At the LDA level, MgCu2 (space group Fd-3m) shows a longitudinal acoustic velocity (v$_{L}$) of 5.32 km s⁻¹, a S-wave velocity V$_{S}$ of 2.69 km s⁻¹ and a Debye temperature θ$_{D}$ of 377 K. In the lab, it shows a Debye temperature of 332 K (C15).